r2SCAN+rVV10 predicts that the reaction Cl* + SiMe3* → SiMe3Cl (ligand's removal by a reducing agent's fragment; following SiMe3Cl → SiMe3* + Cl*; the grafted Si is bonded to three W of the surface) on clean (110) surface of W (slab model with a 1.13 nm² lateral cell) has a TS bond length of the longer of the two C–W bonds that are cleaved of 5.48 angstrom and a lower bound on the TS imaginary frequency of 165 cm-1.